Formula & Symmetry & System & Functional & Remark & Result \\
\hline
W2Mo2STe7 & Pm & +2% uniaxial strain along [100], other dimensions held & DFT (LDA) & - & reciprocal of the direction-averaged inverse hole effective mass 2.054 mₑ \\
2H-AlAuO$_2$ & - & - & DFT-PBEsol & - & reciprocal of the direction-averaged inverse hole effective mass 1.556 mₑ \\
In$_2$SbI & P6$_3$mc & - & PBE+D3(BJ) & - & reciprocal of the direction-averaged inverse hole effective mass 0.354 mₑ; shear modulus (VRH average) 6.27 GPa; E$_{Hill}$ 16.75 GPa; elastic stiffness constant C$_{11}$ 35.01 GPa; elastic stiffness constant C$_{12}$ 14.89 GPa \\
thallium(I) iodide & - & nanosheet, in-plane strain: +0.5%, biaxial & DFT-PBEsol & - & reciprocal of the direction-averaged inverse hole effective mass 0.289 mₑ; energy relative to the unstrained structure 0.307 meV/atom; mean in-plane stress (σ$_{xx}$ + σ$_{yy}$)/2 (negative in compression) 0.169 N/m \\
PbZr$_2$SiO$_8$ & I$\bar{4}$ & - & DFT-PBEsol & doubtful & reciprocal of the direction-averaged inverse hole effective mass 2.667 mₑ \\
TiSiO4 & F-43m & +3.6% shear strain between [110] and [001] & PW91 & doubtful & reciprocal of the direction-averaged inverse hole effective mass 1.551 mₑ \\
ordered Sb$_2$S$_{1.5}$Se$_{1.5}$ & Pm & +0.5% strain applied along the [010] axis & PBE+D3(BJ) & - & reciprocal of the direction-averaged inverse hole effective mass 0.506 mₑ; energy relative to the unstrained structure 0.126 meV/atom; axial stress under uniaxial loading (tensile positive) 0.348 GPa \\
SnHf$_2$Pb$_3$O$_9$ & Pm & constrained to the Pb$_3$Ti$_2$SnO$_9$ lattice & rSCAN & doubtful & reciprocal of the direction-averaged inverse hole effective mass 0.680 mₑ \\
Zn$_3$MgSSe$_3$ & Pm & -1% isotropic strain within the (001) plane & DFT (LDA) & - & reciprocal of the direction-averaged inverse hole effective mass 0.302 mₑ; energy relative to the unstrained structure 1.133 meV/atom; avg. in-plane stress (+ = tension) -0.768 GPa \\
ordered GaP$_{0.2}$As$_{0.8}$ & R3m & +1% isotropic strain within the (0001) plane & TPSS & - & reciprocal of the direction-averaged inverse hole effective mass 0.124 mₑ \\
Ti$_3$PbBa$_2$O$_9$ & P4/mmm & P = 5 GPa & LAK & doubtful & reciprocal of the direction-averaged inverse hole effective mass 1.572 mₑ \\
tetragonal PbTiO3 & P4mm & +3% uniaxial strain along [110], other dimensions held & DFT-PBE & - & reciprocal of the direction-averaged inverse hole effective mass 0.642 mₑ; energy relative to the unstrained structure 7.417 meV/atom; axial stress under uniaxial loading (tensile positive) 5.890 GPa \\
rutile hafnia & P4$_2$/mnm & +1% strain applied along the [110] axis & DFT-PBEsol & - & reciprocal of the direction-averaged inverse hole effective mass 1.998 mₑ; energy relative to the unstrained structure 1.424 meV/atom; axial stress under uniaxial loading (tensile positive) 3.996 GPa \\
Ti$_2$ZrGeO$_8$ & P2 & +1.5% strain applied along the [010] axis & DFT-PBEsol & doubtful & reciprocal of the direction-averaged inverse hole effective mass 3.613 mₑ \\
ordered InCl$_{0.75}$Br$_{0.25}$ & P4/mmm & - & DFT-PBE & doubtful & reciprocal of the direction-averaged inverse hole effective mass 0.197 mₑ \\
ordered Sn$_{1.5}$Ge$_{1.5}$N$_4$ & Pm & - & DFT-PBEsol & doubtful & reciprocal of the direction-averaged inverse hole effective mass 1.577 mₑ \\
NbZrBaKO$_6$ & F$\bar{4}$3m & under biaxial strain of +1.6% in the (001) plane, other dimensions fixed & DFT-PBEsol & doubtful & reciprocal of the direction-averaged inverse hole effective mass 1.420 mₑ \\
ordered AlSe$_{0.5}$S$_{0.5}$ & P$\bar{6}$m2 & - & PBE+D4 & - & reciprocal of the direction-averaged inverse hole effective mass 0.511 mₑ \\
AlInCdO$_4$ & R3m & under biaxial strain of +1.5% in the (0001) plane, other dimensions fixed & DFT-PBEsol & doubtful & reciprocal of the direction-averaged inverse hole effective mass 2.870 mₑ \\
2H-Si$_{0.5}$Ge$_{0.5}$ & - & - & DFT-PBE & - & reciprocal of the direction-averaged inverse hole effective mass 0.165 mₑ \\
BiSb$_3$Te$_6$ & - & nanosheet & PBE+D3(BJ) & doubtful & reciprocal of the direction-averaged inverse hole effective mass 0.437 mₑ \\
AlB$_2$N$_3$ & Cm & -2.4% isotropic strain within the (001) plane & MS2 & - & reciprocal of the direction-averaged inverse hole effective mass 1.095 mₑ \\
RbGeBrI2 & Cm & - & PBE+D3(BJ) & - & reciprocal of the direction-averaged inverse hole effective mass 0.126 mₑ \\
GeSiO4 & P-3m1 & at 6 GPa & DFT-PBE & doubtful & reciprocal of the direction-averaged inverse hole effective mass 1.931 mₑ \\